First-principles data

FrK3F4 (Cmmm) / r2SCAN / conduction-band effective mass: 0.46 mₑ
La$_2$Br$_4$ICl (Amm2), +1.2% shear strain between [010] and [100] / PBEsol / lowest zone-center optical phonon frequency (negative if imaginary): 49.27 cm^-1 / one-third of the trace of the high-frequency dielectric tensor: 4.419 / n$_{avg}$ (long-wavelength limit, mean over directions): 2.102
Pd6InSn (Fm-3m) / PET-OMat-S (machine-learned potential) / enthalpy of formation: -0.49 eV/atom
Zr$_2$CrFe$_3$ (R-3m) / PET-OMat-S (machine-learned potential) (remark: not the ground state) / elastic constant C$_{44}$: 37.89 GPa / Hill-averaged Poisson ratio: 0.319 / longitudinal acoustic velocity (polycrystalline average): 4.776 km/s / polycrystalline shear wave velocity: 2.462 km/s / Debye temperature from elastic wave velocities: 338.9 K